Computed values

With r²SCAN, we obtain for CaLa2Bi2 in I4/mmm a spectral width of the hyperbolic region of 0.00 eV, a chroma C* of 6, a L* of 68, an a* (redness/greenness) of -4, a b* (yellowness/blueness) of -5 and a plasma energy (minimum over polarisation directions) of 0.74 eV.
Calculations on CoZrScSi2 in C2/m with r²SCAN yield a spectral width of the hyperbolic region of 0.00 eV, a chroma C* of 5, a L* of 75, an a* (redness/greenness) of -1, a b* (yellowness/blueness) of 4 and a plasma energy (minimum over polarisation directions) of 1.89 eV.
With r²SCAN, we obtain for La3GeN in Pm-3m a spectral width of the hyperbolic region of 0.00 eV, a chroma C* of 9, a L* of 74, an a* (redness/greenness) of -8, a b* (yellowness/blueness) of 4 and a plasma energy (minimum over polarisation directions) of 4.40 eV.
With r2SCAN+rVV10, we obtain for IrY6Se5 in C2/m a spectral width of the hyperbolic region of 0.00 eV, a chroma C* of 10, a L* of 58, an a* (redness/greenness) of 10, a b* (yellowness/blueness) of 2 and a plasma energy (minimum over polarisation directions) of 1.70 eV.
With r²SCAN, we obtain for TaTiSi in Fddd a spectral width of the hyperbolic region of 0.00 eV, a chroma C* of 1, a L* of 77.4, an a* (redness/greenness) of 1, a b* (yellowness/blueness) of -1 and a plasma energy (minimum over polarisation directions) of 2.11 eV.
Calculations on Ni5Zn2Sb in Cmmm with r²SCAN yield a spectral width of the hyperbolic region of 0.00 eV, a chroma C* of 11, a L* of 79, an a* (redness/greenness) of 2, a b* (yellowness/blueness) of 11 and a plasma energy (minimum over polarisation directions) of 3.16 eV.
Calculations on Al2Zn2Ti3 in Cmmm with r²SCAN yield a spectral width of the hyperbolic region of 0.00 eV, a chroma C* of 4, a L* of 78.2, an a* (redness/greenness) of 0.00, a b* (yellowness/blueness) of 4 and a plasma energy (minimum over polarisation directions) of 1.44 eV.
Calculations on PdNbTi2 in Fm-3m with r2SCAN+rVV10 yield a spectral width of the hyperbolic region of 0.00 eV, a chroma C* of 3, a L* of 86.7, an a* (redness/greenness) of 0.00, a b* (yellowness/blueness) of 3 and a plasma energy (minimum over polarisation directions) of 4.45 eV.
With r²SCAN, we obtain for Ca5CuSi3 in P63/mcm a spectral width of the hyperbolic region of 0.00 eV, a chroma C* of 2, a L* of 77.8, an a* (redness/greenness) of -2, a b* (yellowness/blueness) of 1 and a plasma energy (minimum over polarisation directions) of 1.56 eV.
With r²SCAN, we obtain for TaZr3N2 in R-3m a spectral width of the hyperbolic region of 0.00 eV, a chroma C* of 7, a L* of 79, an a* (redness/greenness) of -4, a b* (yellowness/blueness) of 6 and a plasma energy (minimum over polarisation directions) of 3.86 eV.
Calculations on CrNb4Si3 in I4/mcm with r²SCAN yield a spectral width of the hyperbolic region of 0.00 eV, a chroma C* of 4, a L* of 78.7, an a* (redness/greenness) of 2, a b* (yellowness/blueness) of 3 and a plasma energy (minimum over polarisation directions) of 1.93 eV.
With r²SCAN, we obtain for Zn16Cu7Zr6 in Fm-3m a spectral width of the hyperbolic region of 0.00 eV, a chroma C* of 7, a L* of 80, an a* (redness/greenness) of -3, a b* (yellowness/blueness) of 7 and a plasma energy (minimum over polarisation directions) of 2.46 eV.
Calculations on NiUGe in Pnma with r²SCAN yield a spectral width of the hyperbolic region of 0.00 eV, a chroma C* of 2, a L* of 77, an a* (redness/greenness) of -1, a b* (yellowness/blueness) of 2 and a plasma energy (minimum over polarisation directions) of 0.51 eV.
With r2SCAN+rVV10, we obtain for Ti5O2 in C2/m a spectral width of the hyperbolic region of 0.00 eV, a chroma C* of 4, a L* of 78, an a* (redness/greenness) of 0.00, a b* (yellowness/blueness) of 4 and a plasma energy (minimum over polarisation directions) of 1.71 eV.
With r2SCAN+rVV10, we obtain for Ta2Ge in I4/mcm a spectral width of the hyperbolic region of 0.00 eV, a chroma C* of 1, a L* of 77, an a* (redness/greenness) of -1, a b* (yellowness/blueness) of 1 and a plasma energy (minimum over polarisation directions) of 3.39 eV.
With r²SCAN, we obtain for W4Mo5 in I4/mmm a spectral width of the hyperbolic region of 0.00 eV, a chroma C* of 1, a L* of 80.1, an a* (redness/greenness) of 1, a b* (yellowness/blueness) of 0.0 and a plasma energy (minimum over polarisation directions) of 7.53 eV.